First-principles data

We ran DFT-HSE06 on tetragonal Sr₃Sc₂Ir₂O₁₂ (No. 86) and found that its calculated least direct gap is 1.19 eV.
We ran DFT-HSE06 on ZnGa2SnP4 (I-42m) (temperature: 300) and found that its lattice thermal conductivity in its best direction at 300 K by the Boltzmann equation in HSE06 is 50.86 W/(m K), its mean lattice thermal conductivity with one isotope of each element at 300 K by the Boltzmann equation in HSE06 is 57.08 W/(m K), its share of the heat-carrying phonons' scattering that is by four-phonon collisions at 300 K by the Boltzmann equation in HSE06 is 12.6 %, its free path beyond which half of the heat is carried at 300 K by the Boltzmann equation in HSE06 is 561.7 nm, its lattice thermal conductivity along a at 300 K by the Boltzmann equation in HSE06 is 50.86 W/(m K) and its lattice thermal conductivity along b at 300 K by the Boltzmann equation in HSE06 is 50.86 W/(m K).
We ran DFT-r2SCAN on cubic LiPdBe₄ (No. 216) and found that its density is 4.32 g/cm³, its energy above competing phases is 5 meV/atom, its cohesive energy is 3.76 eV/atom and its states at Fermi level is 0.31 per eV per atom.
When monoclinic KNa₅AlAs₃ (No. 14) is calculated with DFT-r2SCAN, the bulk modulus is 24 GPa.